Simulation summary

compound & space group & case & method & remark & result \\
\hline
ZnO (zinc(II) oxide) & #186 & Co_Zn at the (0001) I1 stacking fault, charge 0 & r²SCAN & not checked against measurements & segregation energy at the site closest to the fault plane (negative = bound) -0.007 eV; change in fault energy per 1% of sites, estimated for a dilute random solid solution -0.2 mJ/m² \\
gas-phase dissociative electron attachment e⁻ + InH3(PMe3) → InH3⁻ + PMe3 & - & - & B2GP-PLYP-D3(BJ)//ωB97X-D3(BJ) & not checked against measurements & E$_{th}$ (thermochemical, 0 K) 0.47 eV \\